We ran PET-OMat-S (machine-learned potential) on InGa2AlSb4 (space group Cm) and found that its lowest optical phonon at the zone centre (negative if imaginary) is 33.37 cm⁻¹.
We ran SevenNet-l3i5 (machine-learned potential) on TiMo₂NiGe₈ (space group Pm) and found that its lowest optical phonon at the zone centre (negative if imaginary) is 58.95 cm⁻¹.
When Pd4Au3Ag2Cd3 (space group P-3m1) is calculated with MS2 (remark: doubtful: it includes the strain energy of another functional's geometry), the formation energy is -0.2 eV per atom.
We ran GGA-PBEsol on TaNb₃As₂Bi₂ (space group Pmm2) (+1.5% uniaxial strain along [001]) and found that its longest distance from Nb to its first shell of neighbours is 2.862 Å and its mean transverse strain is -0.442 %.